{"formula": "Bi2HgBaK2", "sg": "Pmc21", "xc": "r2SCAN+rVV10", "ΔEf [eV/atom]": -0.7}
{"formula": "Zn2CaN2", "sg": "P-3m1", "xc": "an independent-particle absorption spectrum (r2SCAN+rVV10, shifted to HSE06's gap)", "birefringence (λ = 589 nm)": 0.093, "n(589 nm)": 2.76, "computed optical absorption edge minus bandgap [eV]": 0.03}
{"formula": "Li3TiO3F", "sg": "Pmn21", "xc": "r2SCAN", "ΔEf [eV/atom]": -2.8}
{"formula": "Rb4Li2CdTe4", "sg": "Amm2", "xc": "r2SCAN+rVV10", "density [g/cm^3]": 3.99, "cohesive energy of the solid [eV/atom]": 2.70}
{"formula": "SrSb2S4", "sg": "R-3m", "xc": "HSE06", "computed smallest direct band-gap energy Eg,dir [eV]": 1.42, "computed fundamental gap including spin–orbit effects [eV]": 1.34}
{"formula": "KNaBe2F6", "sg": "P1", "xc": "r2SCAN+rVV10", "computed energy gap [eV]": 7.6}
{"formula": "PtGeAs", "sg": "P21/c", "xc": "HSE06", "volume [Å³ per atom]": 18}
{"formula": "CuCsF6", "sg": "R-3", "xc": "HSE06", "computed energy gap [eV]": 2.8}
{"formula": "Pd2YLi", "sg": "Fm-3m", "xc": "PBE", "volume [Å³ per atom]": 18}
{"formula": "Al2BeS4", "sg": "I-42m", "xc": "HSE06", "computed energy gap [eV]": 4.0}
{"formula": "ZnBa2Ge2Si", "sg": "Imm2", "case": "element: Si", "xc": "PET-OMAD, harmonic (on a structure that the potential relaxed and DFT didn't)", "frequency of the softest zone-centre optic mode with a machine-learning interatomic potential (negative when imaginary) [cm^-1]": -33, "ω_max(Γ) (MLIP, no LO-TO splitting) [cm^-1]": 332, "lowest phonon frequency at cell-doubling wavevectors from a machine-learning potential (negative if imaginary) [cm^-1]": -40, "most negative phonon frequency (MLIP, 0 if no imaginary modes) [cm^-1]": -40, "maximum phonon frequency (machine-learning potential) [cm^-1]": 332}
{"formula": "ordered MnAs0.25P0.75", "sg": "Pm", "xc": "r2SCAN", "ΔEf [eV/atom]": -0.5}
{"formula": "Al3TiC", "sg": "P4/mmm", "xc": "r2SCAN, from the optical spectrum", "free-carrier plasma frequency ωp [eV]": 6.31}
{"formula": "CaCl2O4", "sg": "C2/m", "xc": "r2SCAN+rVV10", "net magnetic moment μ [μB/atom]": 0.0}
{"formula": "SrC4O4", "sg": "C2/c", "xc": "r2SCAN", "high-frequency dielectric constant ε∞ (r2SCAN)": 3.00}
{"formula": "Zr3Po3I2Cl12", "sg": "P2", "xc": "rev-vdW-DF2", "volume [Å³ per atom]": 32}